Crystal & Case & Theory & Remark & Segregation energy from the sixth atomic layer to an adatom's place (negative if favourable) [eV] & Segregation energy from the sixth atomic layer to the top atomic layer (a site that bears an adatom) (negative if favourable) [eV] & Segregation energy from the sixth atomic layer to the top atomic layer (a threefold site) (negative if favourable) [eV] & Segregation energy from the sixth atomic layer to the second atomic layer (negative if favourable) [eV] & Segregation energy from the sixth atomic layer to the third atomic layer (negative if favourable) [eV] \\
\hline
clean Si(111)-2×2 with adatoms & neutral C atom on Si's site, 1.54 nm² cell & rev-vdW-DF2//r2SCAN+rVV10 & r2SCAN+rVV10 missed its lab check & 1.46 & 0.82 & -0.45 & -0.21 & -0.22 \\
2×2 adatom structure of clean Si(111) & neutral Ga atom on Si's site, 1.54 nm² surface cell & r2SCAN+rVV10 & this method missed its lab check; the reference has a trapped carrier, so it depends on that one's depth & -1.04 & -0.69 & -0.61 & -0.40 & -0.33 \\